Calculated properties

mBEEF predicts that the (110) surface plane of VGeO₄ [No. 109] (4.4 Å thick film) has an ionisation energy of 6.1 eV. HSE gives the (010) surface plane of BiSn₂SbSe₅ [No. 8] (11.7 Å thick film) an ionisation energy of 4.9 eV. HSE gives a slab model of the (11-20) surface of BiSrO₃ (slab thickness of about 12 Å, indexed in the ordered cell, O atoms nearest the surface replaced with Se) an ionisation energy of 6.6 eV. GGA-PBEsol gives the (100) surface of In5GaSb6 [C2] (20.5 Å film) an ionisation energy of 4.5 eV.